When a surface Ti atom (bonded to 5 O, and to O of the adsorbate; 1.0 Å below the adsorbate-free surface's top heavy atom) beside the adsorbed product of the step H2O → OH* + H* (H2O dissociates at a bond to H) on bare TiO<sub>2</sub> rutile (110) surface (coverage 0.87 per nm²) is calculated with HSE06 ΔSCF on r²SCAN+rVV10 geometries (remark: the product may have lower forms; less sure, as electrons probably drifted into a level that the hole pulls down; less sure for a transition metal in a compound), the core-level Ti 2p3/2 binding-energy shift (relative to the substrate's own line) is 0.29 eV.
When a Ti atom (bonded to 4 O, and to O of the surface) of intact adsorbed Ti(OEt)4 on hydroxylated alpha-phase Al<sub>2</sub>O<sub>3</sub> (0001) with 15.3 × 10¹⁴ bridging OH groups per cm² (coverage 0.73 per nm²) is calculated with r²SCAN ΔSCF on r²SCAN+rVV10 geometries (remark: not checked against measurements; less sure, as electrons probably drifted into a level that the hole pulls down; less sure for a transition metal in a compound), the core-level Ti 2p3/2 binding-energy shift (relative to Ti bonded to 4 O in gaseous Ti(OEt)4) is -0.31 eV and the final-state (screening) part of the Ti 2p3/2 shift (relative to Ti bonded to 4 O in gaseous Ti(OEt)4) is -1.04 eV.